Computed values

We ran r2SCAN on CaC4O4 (I41/amd) (+1.6% uniaxial strain along [100], other dimensions held) (remark: doubtful) and found that its mh* (harmonic average over directions) is 3.447 mₑ.
We ran rev-vdW-DF2 on rhombohedral Ag2TeBr6 (R-3) (remark: doubtful) and found that its mh* (harmonic average over directions) is 1.049 mₑ.
We ran LAK on tetragonal YScCu2O2Se2 (P4mm) and found that its mh* (harmonic average over directions) is 0.721 mₑ.
We ran LDA on CaAgTeBr (R-3m) and found that its mh* (harmonic average over directions) is 0.486 mₑ.